thermal ALD of Mo on Mo(110) from Mo(CH2CHCH2)4, then O2, doses: 10 Pa for 2 s then 100 Pa for 10 s, with 5 s purges by a mean-field microkinetic model on RPBE//rev-vdW-DF2 (worse than guessing on published processes) (remark: this model missed its lab check; the precursor already loosens a ligand as it lands; the model has no sink for the precursor's carbon, so any that stays limits growth; saturation is unsure, as dense layers rebuild the surface; no growth of Mo, with solid Mo4O11 favoured; that may be false, as this functional puts deposition too far uphill) → net per-cycle Mo growth at 100 °C 0.00 atoms/nm², net per-cycle Mo growth at 200 °C 0.00 atoms/nm², net per-cycle Mo growth at 300 °C 0.00 atoms/nm²